1. monoclinic AgRuS3 in #4: r²SCAN+rVV10 net spin moment 0.00 μB/atom
2. rhombohedral Sr3La2Sb4 in #146: r²SCAN net spin moment 0.00 μB/atom